{"compound": "Al2GaP2As", "space_group": "#44", "system": "(010) facet, 5.9 Å thick", "method": "PBEsol+D3(BJ)", "remark": "doubtful: it includes the strain energy of another functional's geometry", "E_surf [J/m^2]": 1.31}
{"compound": "manganese selenide (MnSe2)", "space_group": "#205", "system": "(001) facet, 8.7 Å thick", "method": "DFT-PBEsol", "remark": "not the ground state", "E_vac − EF [eV]": 4.76}
{"compound": "ZrS", "space_group": "P4/nmm", "system": "(001) surface, 5.4 Å film", "method": "DFT-PBEsol", "mean density of states in a window of roughly ±0.2 eV centred on EF [states/eV per atom]": 0.626}
{"compound": "intermetallic AuAg9In2", "space_group": "#123", "system": "Al atom occupying an In lattice site, 1 out of 4", "method": "DFT (r2SCAN)", "remark": "doubtful", "mean density of states in a window of roughly ±0.4 eV centred on EF [states/eV per atom]": 0.284}
{"compound": "Ge2Sb4SeTe7", "space_group": "Cm", "system": "sheet, 1 layer", "method": "rVV10", "enthalpy of formation [eV/atom]": -0.07}
{"compound": "WMoSi4", "system": "(100) film, about 8 Å thick ({001} on the underlying tetragonal axes)", "method": "WC", "computed VBM–CBM gap [eV]": 0.00}
{"compound": "scandium hafnium silicide (ScHfSi)", "space_group": "#194", "system": "(11-20) facet, 9.3 Å thick", "method": "DFT-PBEsol", "average nearest-neighbor distance [Å]": 2.801, "distance between the top and bottom atomic planes of the slab [Å]": 8.272, "shortest interatomic contact [Å]": 2.751}
{"compound": "intermetallic PtCu2", "space_group": "#139", "system": "(100) facet, 4.1 Å thick", "method": "DFT-PBEsol", "E_vac − EF [eV]": 5.06}
{"compound": "niobium carbide (Nb2C)", "space_group": "#164", "system": "(11-20) facet, 4.7 Å thick", "method": "DFT-PBE", "E_vac − EF [eV]": 3.40}
{"compound": "wurtzite ZnS", "system": "(11-20) facet, 3.8 Å thick", "experiment": "bulk ZnS (2H, P63mc): band gap = 3.91 eV (2 K, gap at Gamma)", "method": "DFT (r2SCAN)", "computed VBM–CBM gap [eV]": 3.65}
{"compound": "Ta", "space_group": "Im-3m", "system": "(001) surface, 8.2 Å film", "experiment": "work function = 4.15 eV (single crystal, (001) face)", "method": "rVV10", "E_vac − EF [eV]": 4.16}
{"compound": "alpha-GeTe", "space_group": "R3m", "system": "(11-20) surface, 6.3 Å film", "method": "RPBE", "computed minimum direct band gap [eV]": 0.809}